First-principles data

compound & symmetry & case & method & volume [Å³/atom] \\
\hline
NiVPt & P4/mmm & 2 + 2 superlattice & PBEsol & 14.5 \\
ordered Sr$_{0.5}$Ca$_{0.5}$ & P4/mmm & superlattice with 1/1 periodicity & PBEsol & 46.3 \\
ordered Ba$_{0.5}$Sr$_{0.5}$PtAs & P-6m2 & superlattice with 2/2 periodicity & PET-OMAD-S (machine-learned potential) & 24.3 \\
Ag-Pd compound AgPd & Pmmm & superlattice with 3/3 periodicity & PBE & 16.5 \\